DFT results

Q: What does PBEsol give for In3BiTa4O16 [P1, triclinic]?
A: The static permittivity is 28.

Q: What does PBEsol give for K4HClBr2 [P2/m, monoclinic]?
A: The static permittivity is 7.

Task: estimate the PBEsol result for Ba2AuO2Cl [R-3m, rhombohedral] ((11-20) biaxial strain, ε = +2%).
Answer: static permittivity 10

Q: What does r2SCAN give for ordered In0.25Ga0.25Al0.5P [Cm, monoclinic] ((001) biaxial strain, ε = -3%)?
A: The static permittivity is 11.

Task: estimate the r2SCAN result for LaScIn2O6 [R-3, rhombohedral] (+1.6% strain applied along the [11-20] axis).
Answer: static permittivity 16

Task: estimate the PBEsol result for LiNbO3-type ZnSnO3 [R3c, rhombohedral] (under uniaxial strain of +2.25% in the [0001] direction, other dimensions fixed) (remark: doubtful).
Answer: static permittivity 18

Task: estimate the PBEsol result for Zn6S2TeSe3 [P1, triclinic] (under uniaxial strain of +1.5% in the [001] direction, other dimensions fixed) (remark: doubtful).
Answer: static permittivity 11

Q: What does r2SCAN give for Cd2GeSe4 [I-42m, tetragonal] ((001) biaxial strain, ε = +2.4%)?
A: The static permittivity is 10.